Computed values

[r²SCAN] TlGaF6 in R-3: electronic permittivity by r2SCAN = 2.60
[r²SCAN] BaSr₃Mn₂Ti₂O₁₂ in P-4m2, tetragonal: density = 5.71 g/cm³, energy above competing phases = 22 meV/atom, cohesive energy = 5.89 eV/atom
[r2SCAN+rVV10] Cs₂Sc₉Te₁₂ in P-31m, trigonal: calculated band gap = 0.00 eV
[r²SCAN] HfSn3O8 in Pmmm: bulk modulus = 212 GPa